Simulation summary

bcc W Σ9 (221)[1-10] symmetric tilt grain boundary, F diffusion was studied in PBEsol (remark: the same calculation in r2SCAN missed its lab check; may depend on the cell's width), where its relative stability of the F_W–V_W pair (energy above the most stable F state there) equals 0.59 eV and its interstitial F energy relative to the most stable F site there equals 0.29 eV.